Within DFT-r2SCAN, AlBNP in P3m1 (under 15 GPa) is found to have an a of 3.082 Å, a length of lattice vector c of 5.175 Å, a density of 3.229 g/cm³, an average nearest-neighbor distance ⟨d_NN⟩ of 1.735 Å, a shortest P nearest-neighbour distance of 1.928 Å and a distance from P to its farthest first-shell neighbor of 1.928 Å.

F6PdPt in R-3 (ε_[0001] = -0.5%, uniaxial) was studied in DFT-HSE06 (remark: doubtful: it relaxed to a cell whose proportions differ from the given one's by over 8%), where its calculated band-gap energy equals 0.00 eV.

RbTe in Pbam was studied in r²SCAN+D3(BJ), where its calculated band-gap energy equals 1.18 eV.

Within DFT-PBEsol, Cl4Fr2I2Mn in I4/mmm (+0.5% (001) biaxial strain) is found to have a frequency of the lowest Γ-point optical mode (negative values denote imaginary frequencies) of 31.82 1/cm.